DFT results

crystal; space group; theory; density of electronic states g(E) within roughly 0.2 eV on either side of the Fermi level [states/eV per atom]
InScBi; P4/nmm, #129; LDA; 0.918